Calculated properties

Formula & Symmetry & System & Functional & Remark & Result \\
\hline
tetragonal Co$_{5}$CrAs & P4/mmm, #123 & - & PBEsol & - & density of states within about 0.4 eV of the Fermi level 1.040 states/eV per atom; spin polarisation near the Fermi level -18.62 %; largest spin moment on one atom 0.697 μB \\
triclinic Sn$_{3}$Ge$_{4}$ & P$\bar{1}$, #2 & neutral Sn monovacancy (site 3 of 3), calculated in a cell of 28 atoms & LDA & - & density of states within about 0.4 eV of the Fermi level 0.258 states/eV per atom \\
CrB-type ScSi & - & Ta-for-Sc substitution, 1 out of 14 & HSE06 & - & density of states within about 0.4 eV of the Fermi level 0.382 states/eV per atom \\
hexagonal Sn$_{2}$FeZr$_{6}$ & P$\bar{6}$2m, #189 & neutral Zr interstitial, calculated in a cell of 27 atoms & HSE06 & - & density of states within about 0.4 eV of the Fermi level 0.669 states/eV per atom \\
hexagonal Al$_{3}$Ga$_{2}$Ba$_{3}$ & P6$_{3}$/mmc, #194 & Cu-for-Ga substitution, 1 out of 8 & HISS & - & density of states within about 0.4 eV of the Fermi level 0.327 states/eV per atom \\
monoclinic RhCuLi$_{2}$O$_{4}$ & P2/m, #10 & neutral Li monovacancy (6-fold site), calculated in a cell of 32 atoms & r2SCAN+D3(BJ) & doubtful: the cells may be in different spin or electronic states, so their differences needn't come from the stated change & density of states within about 0.4 eV of the Fermi level 0.318 states/eV per atom; spin polarisation near the Fermi level -72.77 % \\
Ru2Ir3Zn & P4/mmm & Mn substituting for Ru, 5.56% Mn & r2SCAN & - & density of states within about 0.4 eV of the Fermi level 0.762 states/eV per atom; spin polarisation near the Fermi level 1.52 %; net spin moment of the cell 2.245 μB; largest spin moment on one atom 3.337 μB \\
tetragonal Ni$_{9}$PdMn$_{2}$ & P4/mmm, #123 & Fe-for-Mn substitution, 25% Fe-doped & r2SCAN & - & density of states within about 0.4 eV of the Fermi level 0.789 states/eV per atom; spin polarisation near the Fermi level -55.44 %; net spin moment of the cell 26.9 μB; largest spin moment on one atom 3.598 μB \\
tetragonal AgPt$_{6}$Hf & P4/mmm, #123 & neutral Ag antisite on the Hf site, calculated in a cell of 32 atoms & AM05 & - & density of states within about 0.4 eV of the Fermi level 0.853 states/eV per atom \\
hexagonal Ru$_{2}$B$_{3}$ & P6$_{3}$/mmc, #194 & Ga-for-B substitution (3-fold site), 2.38% Ga-doped & BEEF-vdW & - & density of states within about 0.4 eV of the Fermi level 0.213 states/eV per atom \\
tetragonal C1 Rh2 Ru1 Y1 & #123 & neutral V_Rh, 30-atom supercell & r2SCAN & - & density of states within about 0.4 eV of the Fermi level 0.486 states/eV per atom \\
monoclinic Ni$_{2}$Co$_{8}$Fe$_{3}$ & C2/m, #12 & - & PBEsol & doubtful & density of states within about 0.4 eV of the Fermi level 1.113 states/eV per atom \\
tetragonal Ag$_{3}$Au$_{2}$ & I4/mmm, #139 & Pt-for-Ag substitution (next to 4 Ag and 8 Au), 1 out of 15 & r2SCAN & - & density of states within about 0.4 eV of the Fermi level 0.252 states/eV per atom \\
tetragonal CoCu$_{2}$Sr$_{2}$O$_{2}$Se$_{2}$ & I4/mmm, #139 & Mn-for-Cu substitution, 1 out of 8 & EV93 & - & density of states within about 0.4 eV of the Fermi level 0.301 states/eV per atom; spin polarisation near the Fermi level -77.13 %; net spin moment of the cell 12.9 μB; largest spin moment on one atom 3.931 μB \\
cubic Al$_{3}$Ti & - & Ge-for-Al substitution, 1 out of 24 & PBEsol & - & density of states within about 0.4 eV of the Fermi level 0.569 states/eV per atom \\
2H-NbS$_{2}$ & P6$_{3}$/mmc, #194 & Se-for-S substitution, 1 out of 16 & r2SCAN+D3(BJ) & doubtful: the cells may differ in a second way, such as a distortion that only some of them made, so their differences needn't come from the stated change & density of states within about 0.4 eV of the Fermi level 0.615 states/eV per atom \\
V6GeSb & Pm-3 & - & r2SCAN & - & density of states within about 0.4 eV of the Fermi level 1.068 states/eV per atom \\
tetragonal Rh$_{5}$VSc$_{2}$B$_{2}$ & P4/mbm, #127 & Zr-for-vanadium substitution, 1 out of 4 & HSE06 & doubtful: the cell isn't fully relaxed & density of states within about 0.4 eV of the Fermi level 0.185 states/eV per atom; spin polarisation near the Fermi level 4.26 %; net spin moment of the cell 6.014 μB; largest spin moment on one atom 1.842 μB \\
trigonal Pt3 S1 Se4 Te1 & #156 & point defect Fe_Te, 1 out of 4 & HSE06+D3(BJ) & - & density of states within about 0.4 eV of the Fermi level 0.154 states/eV per atom; spin polarisation near the Fermi level 26.04 %; net spin moment of the cell 2.537 μB; largest spin moment on one atom 3.425 μB \\
orthorhombic Ga$_{2}$Al$_{2}$Ti$_{2}$CdLi & Fmm2, #42 & - & r2SCAN+SOC & - & density of states within about 0.4 eV of the Fermi level 0.360 states/eV per atom \\
orthorhombic SnAuCo$_{2}$ & Pmmm, #47 & neutral Sn antisite on the Au site, in-plane biaxial strain of +1%, (100)-oriented ({110} in the tetragonal setting), supercell size 32 atoms & r2SCAN & - & density of states within about 0.4 eV of the Fermi level 0.816 states/eV per atom; spin polarisation near the Fermi level -51.41 %; net spin moment of the cell 19.83 μB; largest spin moment on one atom 1.496 μB \\
β-MoGe$_{2}$ & - & - & SOGGA & - & density of states within about 0.4 eV of the Fermi level 0.252 states/eV per atom \\
HfTiAuCu & P4mm & - & TM & - & density of states within about 0.4 eV of the Fermi level 0.558 states/eV per atom \\
tetragonal Mo$_{7}$Ti & P4/mmm, #123 & neutral Mo monovacancy (site 3 of 4), calculated in a cell of 32 atoms & PBEsol & - & density of states within about 0.4 eV of the Fermi level 0.711 states/eV per atom \\